Simulation summary

When a Se_S center in RaS2 in C2/c (1 of 16 replaced) is calculated with r2SCAN, the energy of substitution is 0.2 eV.
When HfTaN2 in P-3m1 is calculated with r2SCAN, the mean atomic volume is 11 A^3/atom.
When AlGaAsSb in P2/m is calculated with PET-OMAD-S (machine-learned potential), the mean atomic volume is 26 A^3/atom.
We ran rMS-RPBEl on Pb substituting for Ir in A15 V3Ir in Pm-3n (12.5% Pb) and found that its electronic density of states near the Fermi level (within about 0.4 eV) is 0.857 states/eV per atom.